Computed values

According to r2SCAN meta-GGA, amorphous Co51Cr34B15 (remark: a learned potential made the glass) has a density of 7.65 g/cm3. At the r2SCAN+rVV10 level, amorphous Ge41Sb25Se34 (remark: a learned potential made the glass) shows a density of 5.250 g/cm3, a Young's modulus E of 35.468 GPa, a mean number of nearest neighbours of 3.117, an average bond length d_avg of 2.577 Å and an energy of formation from the elements of -0.023 eV atom⁻¹. According to r2SCAN+rVV10, (Si0.56Ge0.44)O2 glass (remark: a learned potential made the glass; the cells have voids; this method failed its lab check; its conductivities tend to be low) has a harmonic Allen-Feldman heat conductivity at room temperature of 0.696 W/m-K and a thermal diffusivity a (T = 300 K) of 0.406 mm²/s. At the HSE06 hybrid DFT level, interstitial H in amorphous Si3N4 (mean over sites, Fermi level at the valence band's top, against H2 molecules) (remark: this method failed its lab check in oxides; a learned potential made the glass; the carrier often lies away from the defect) shows a formation energy in charge state 0 of 0.75 eV.